Simulation summary

Calculations on orthorhombic Ta3Mn3Ir3Al2Tl in Imm2 with TM (remark: doubtful: it includes the strain energy of another functional's geometry) yield a formation energy referenced to the F-43m phases of TaMnIrAl and TaMnIrTl of 8.653 meV atom⁻¹.